| Compound | Space group | System | measured | Theory | Result |
|---|---|---|---|---|---|
| TeAsCl | P63mc | - | - | MACE-MPA-0+D3(BJ) (machine-learned potential) | lowest zone-center optical phonon frequency (negative if imaginary) 20.28 cm-1 |
| CsCl-type CoTi | - | +3% biaxial strain in the (110) plane, other dimensions held | - | r²SCAN | net spin moment 0.4 μ_B/atom |
| ordered Hf₀.₅Ti₁.₅Ge | I4mm | - | - | PET-OMAD-S (machine-learned potential) | ΔE_f -0.7 eV per atom |
| V₂Ti | I4/mmm | - | - | r²SCAN+SOC | volume 15 Å³ per atom |
| HgK₂SiSe₄ | I4̄2m | +2.4% uniaxial strain along [001], other dimensions held | - | GGA-PBEsol | lowest zone-center optical phonon frequency (negative if imaginary) 38.08 cm-1; mean electronic dielectric constant ε_∞ 5.943; static refractive index n(0) averaged over directions 2.438; optical birefringence (extraordinary minus ordinary) 0.513 |
| PtZr | Pmma | - | - | r²SCAN | mass density 13.06 g/cm^3; mean nearest-neighbour distance 2.867 Å; unit cell dimension a 4.826 Å; b-axis length 2.930 Å; c 5.148 Å; mean bond length between the Zr site and its 12 nearest neighbours 2.973 Å |
| zinc-blende Si₀.₅Ge₀.₅ | F4̄3m | - | Si0.5Ge0.5 (alloy, amorphous): optical gap 1.43 eV (film, hydrogenated a-Si,Ge:H, about 50 at.% Ge, magnetron sputtered, Tauc plot) | GW (G0W0 from HSE06) | calculated band gap 1.3 eV |
| Cu3Au-type InPt₃ | - | - | density 18.33 g/cm³ (yixunite, given as specific gravity), a = 3.99 Å (Cu3Au type) | r²SCAN | mass density 17.97 g/cm^3; mean nearest-neighbour distance 2.839 Å; unit cell dimension a 4.014 Å; mean bond length between the In site and its 12 nearest neighbours 2.839 Å |
| PtCs₂F₆ | Fm3̄m | - | - | GGA-PBEsol | volume 20 Å³ per atom |
| AlIn₂PSb₂ | Cm | - | - | DFT-LDA | transverse sound velocity v_t of the polycrystalline aggregate 2.383 km/s; Debye temperature Θ_D from the average sound velocity 258.5 K |
| Pb2Sb2O7 | C2/m | on the lattice of Ca2Sb2O7 | - | GGA-PBEsol | calculated band gap 1.0 eV |
| In5As4Sb | I-4m2 | - | - | HISS+SOC | calculated minimum direct band gap 0.416 eV; hole eff. mass (directional harmonic avg.) 0.069 mₑ |